cobalt palladium silicide CoPd₇Si₈ [P1̄] | r2SCAN meta-GGA | modulus of rigidity (G): 71 GPa | Young's modulus: 186 GPa
NaCHN₄·H₂O [Pmma] | r²SCAN+rVV10 | modulus of rigidity (G): 12 GPa | Young's modulus: 32 GPa
calcium platinum germanide Ca₂Pt₂Ge [C2/c] | DFT-LDA | modulus of rigidity (G): 40 GPa | Young's modulus: 105 GPa
Ti₂SiN [P6₃/mmc] | r2SCAN meta-GGA | modulus of rigidity (G): 122 GPa | Young's modulus: 303 GPa
Sc₅Ge₂Te₂ [Cmce] | r2SCAN meta-GGA | modulus of rigidity (G): 45 GPa | Young's modulus: 111 GPa
calcium scandium chromium oxide Ca₃ScCrO₆ [R3̄c] | r2SCAN meta-GGA | modulus of rigidity (G): 78 GPa | Young's modulus: 195 GPa
In₃GaSnSb₂Te [Cm] | r²SCAN+rVV10 | modulus of rigidity (G): 22 GPa | Young's modulus: 56 GPa
intermetallic MgCu₂Ga₃ [Immm] | r2SCAN meta-GGA | modulus of rigidity (G): 36 GPa | Young's modulus: 96 GPa
In7WSe20 [P1] | r²SCAN+rVV10 | modulus of rigidity (G): 11 GPa | Young's modulus: 27 GPa
Cu₂GeTe₃ [Imm2] | DFT-LDA | modulus of rigidity (G): 26 GPa | Young's modulus: 68 GPa
thorium chromium boride ThCr₂B₆ [Immm] | r2SCAN meta-GGA | modulus of rigidity (G): 223 GPa | Young's modulus: 517 GPa
FeSi₁₅(CN₂)₈N₁₆ [P1] | r2SCAN meta-GGA | modulus of rigidity (G): 32 GPa | Young's modulus: 85 GPa
Li₂CdSiSe₄ [I4̄] | r²SCAN+rVV10 | modulus of rigidity (G): 15 GPa | Young's modulus: 40 GPa
sodium copper fluoride Na₂CuF₄ [P2₁/c] | r²SCAN+U+rVV10 | modulus of rigidity (G): 29 GPa | Young's modulus: 75 GPa
Cu₁₆Fe₈SnSi₇Se₃₂ [C2] | r2SCAN meta-GGA | modulus of rigidity (G): 28 GPa | Young's modulus: 74 GPa
Sn3Ge [P-4m2] | r²SCAN+rVV10 | modulus of rigidity (G): 29 GPa | Young's modulus: 73 GPa